First-principles data

compound	symmetry	system	functional	relative energy vs. the P3m1 ordering with 38% heteroatomic pairs [meV/atom]
trigonal ordered Ga₀.₅Al₀.₅P	No. 156	P3m1 site ordering, fraction of unlike pairs = 25%	PET-OMat-S (machine-learned potential)	-0.292